Calculations on Rb6AgCl5 [C2/m] with r²SCAN+rVV10 yield an average Bader charge of Rb of 0.83 e, an average Bader charge of Ag of -0.70 e and an average Bader charge of Cl of -0.86 e.

Calculations on Ta6RhSb [Pm-3] with r²SCAN yield a tantalum 5d density of states at the Fermi energy per eV per tantalum atom of 1.17, a rhodium 4d density of states at the Fermi energy per eV per rhodium atom of 1.06, an antimony 5s density of states at the Fermi energy per eV per antimony atom of 0.021 and an antimony 5p density of states at the Fermi energy per eV per antimony atom of 0.18.

Calculations on Fr2KTlCl6 [Fm-3m] with r²SCAN+rVV10 yield an average Bader charge of Fr of 0.90 e, an average Bader charge of K of 0.84 e, an average Bader charge of Tl of 1.42 e and an average Bader charge of Cl of -0.68 e.

With r²SCAN, we obtain for the 193Ir Mössbauer spectrum of Ti2IrPd [P4/mmm] an Ir Mössbauer isomer shift with respect to iridium metal of 1.54 mm/s.

With r²SCAN, we obtain for the 99Ru Mössbauer spectrum of VFeRuGe [F-43m] a Ru Mössbauer isomer shift with respect to ruthenium metal of -0.26 mm/s, an e²qQ for Ru of -0.02 mm/s, a main component Vzz of the EFG tensor at Ru of -0.23 ×10²¹ V/m² and an electric field gradient asymmetry η at the ruthenium nucleus of 0.00.

With r²SCAN, we obtain for X2-Y2SiO5 an elastic modulus c11 of 214 GPa, an elastic modulus c12 of 61.7 GPa, an elastic modulus c13 of 79.0 GPa, an elastic modulus c22 of 179 GPa, an elastic modulus c23 of 19.7 GPa and an elastic modulus c33 of 194 GPa.

With r²SCAN, we obtain for Fe3Al [Immm] an unscreened free-carrier plasma energy ħω_p of 5.84 eV, a lowest principal unscreened plasma frequency of 5.56 eV, a ħω of the lowest plasmon of 17.41 eV, a −Re(ε)/Im(ε) at a wavelength of 633 nm of 0.16, a total solar absorptance of an opaque surface of 38 % and a visible light transmittance of a 10 nm film of 27 %.

Calculations on Ta4SeS [P4mm] with r²SCAN+rVV10 (remark: metallic, and in good metals electrons carry most of the heat) yield a B/G ratio of 1.55, a longitudinal elastic wave velocity (vl) of 3.65 km/s, a sound velocity vT (shear mode) of 2.15 km/s, an average sound velocity of 2.38 km/s, a Debye temperature (ΘD) of 271 K and a κ_min of 0.65 W/(m K).

With r²SCAN, we obtain for Cu4AgZn8 [I4/mmm] a reflectivity (450 nm) of 75 %, a reflectivity (550 nm) of 75 %, a reflectivity (633 nm) of 75 % and a reflectivity (650 nm) of 75 %.

Calculations on Cs2NaGaP2 [Ibam] with r²SCAN+rVV10 yield a V/N of 28.6 Å^3/atom.

With r²SCAN, we obtain for Sr2AuGa7 [P-4m2] a heat of formation of -0.52 eV/atom.

Calculations on Li6V2OF11 [P1] with r²SCAN+U yield a V/N of 9.8 Å^3/atom.

Calculations on Zr4InC2Te [P-6m2] with r²SCAN yield an unscreened free-carrier plasma energy ħω_p of 3.04 eV, a lowest principal unscreened plasma frequency of 1.83 eV, a ħω of the lowest plasmon of 17.70 eV, a total solar absorptance of an opaque surface of 48 %, a visible light transmittance of a 10 nm film of 31 % and a width of the hyperbolic region of 0.00 eV.

Calculations on ThGa2 [P6/mmm] with r²SCAN yield a main component Vzz of the EFG tensor at Th of 9.49 ×10²¹ V/m², an electric field gradient asymmetry η at the thorium nucleus of 0.00, an unsigned quadrupole coupling constant (QCC) of Th of 714 MHz, a maximum thorium nuclear quadrupole resonance (NQR) frequency of 214 MHz, a main component Vzz of the EFG tensor at Ga of -2.26 ×10²¹ V/m² and an electric field gradient asymmetry η at the gallium nucleus of 0.00.

Calculations on Ba2Au5Al5 [Amm2] with r²SCAN yield a DOS at EF with SOC of 0.31 per eV per atom.

With r²SCAN, we obtain for La3Co2In3 [C2/m] a lanthanum 5d density of states at the Fermi energy per eV per lanthanum atom of 0.46, a lanthanum 4f density of states at the Fermi energy per eV per lanthanum atom of 0.062, a cobalt 3d density of states at the Fermi energy per eV per cobalt atom of 0.61, an indium 5s density of states at the Fermi energy per eV per indium atom of 0.026 and an indium 5p density of states at the Fermi energy per eV per indium atom of 0.30.

With HSE, we obtain for Mg3Fe3(PO4)4 [P1] a calculated band gap Eg of 3.93 eV.

Calculations on MgRuCuGa [Pmmm] with r²SCAN yield an average Bader charge of Mg of 1.59 e, an average Bader charge of Ru of -1.13 e, an average Bader charge of Cu of -0.55 e and an average Bader charge of Ga of 0.09 e.

With r²SCAN+U+rVV10 shifted to the HSE06 gap, we obtain for NiS2O6F2 [P-3] a refractive index n (λ → ∞) of 1.58, an ion-clamped dielectric constant of 2.48, a n(589 nm) of 1.59, a long-wavelength refractive-index anisotropy of 0.070, a refractive-index anisotropy at 589 nm of 0.073 and an Abbe number of 73.

With r²SCAN, we obtain for Zr2Rh6B [Fm-3m] a DOS at the Fermi level of 0.66 per eV per atom.

Calculations on CsGd2CuSeS3 [Cmcm] with r²SCAN+rVV10 yield a valence-band separation Ev1 − Ev2 within the VBM spin channel of 0.00 eV.

With r²SCAN, we obtain for Ta2MnPd8 [C2/m] a mean Ta Bader volume of 12.9 Å³, a mean Mn Bader volume of 11.6 Å³ and a mean Pd Bader volume of 16.5 Å³.

With r²SCAN, we obtain for Ti2Ga3Al3 [Pmmm] a L* value of 75, a CIELAB red-green coordinate a* of -4, a b* coordinate in CIELAB colour space of -1 and a chroma in the CIE L*a*b* colour space of 4.

With r²SCAN shifted to the HSE06 gap, we obtain for Al(SO4)F [C2/c] a refractive index n (λ → ∞) of 1.57, an ion-clamped dielectric constant of 2.45, a n(589 nm) of 1.57, a long-wavelength refractive-index anisotropy of 0.004, a refractive-index anisotropy at 589 nm of 0.004 and an Abbe number of 100.

Calculations on KHg6 [Pnma] with r²SCAN yield a potassium 3p occupation number per atom of 6.0, an occupied K 3p band centre relative to EF of -15.34 eV, a mercury 5d occupation number per atom of 10 and an occupied Hg 5d band centre relative to EF of -7.31 eV.

With r²SCAN, we obtain for ScPt7Si2 [I4/mmm] a mean Sc Bader volume of 9.2 Å³, a mean Pt Bader volume of 18.8 Å³ and a mean Si Bader volume of 7.4 Å³.

Calculations on TiS [I4_1md] with r²SCAN yield a titanium 3d density of states at the Fermi energy per eV per titanium atom of 0.095 and a sulfur 3p density of states at the Fermi energy per eV per sulfur atom of 0.003.

With r²SCAN, we obtain for Ca2Pd5Au5 [Pmmm] a V/N of 19.2 Å^3/atom.

With r²SCAN+rVV10, we obtain for Tl2Ag2USe4 [C2/m] a valence-band separation Ev1 − Ev2 within the VBM spin channel of 0.13 eV.

With r²SCAN, we obtain for TaAgAl2 [P4/mmm] a ratio of absorption cross-section to particle volume for a small sphere suspended in water at wavelengths of 400 to 700 nm of 13 μm²/μm³ and a ratio of absorption cross-section to particle volume for a small sphere suspended in water at wavelengths of 700 to 1350 nm of 4.8 μm²/μm³.

Calculations on SmSnF7 [P2_1/c] with r²SCAN shifted to the HSE06 gap yield a refractive index (589 nm, nearly ⊥ ab plane) of 1.46, a refractive index along the b axis at 589 nm of 1.46 and a refractive index at 589 nm in a direction 9° from the a axis of 1.47.

Calculations on NbAl12 [Im-3] with r²SCAN yield a calculated band gap Eg of 0.00 eV.